DFT results

crystal, symmetry, case, theory, result
trigonal BiNbC₂, #156, -, DFT (LDA), density of states within about 0.4 eV of the Fermi energy 0.361 states/eV per atom
parkerite-type Pd₃Bi₂Se₂, -, (100)-plane biaxial strain: +2%, DFT (LDA), density of states within about 0.4 eV of the Fermi energy 0.351 states/eV per atom; strain energy 3.953 meV per atom; average in-plane stress (tensile positive) 1.571 GPa